| compound | system | theory | remark | formation plus migration energy for long-range diffusion, from the lowest-energy site, charge state +1 [eV] |
|---|---|---|---|---|
| interstitial H in non-crystalline InGaZnO4 | Δμ = 0 relative to ½H2, E_F = CBM, sample 8 with 168 atoms | HSE06 (relaxed in HSE06) | a learned potential made the glass; the activation energy is too high, to judge by measurements; corrected for the glass's own relaxation | 0.41 |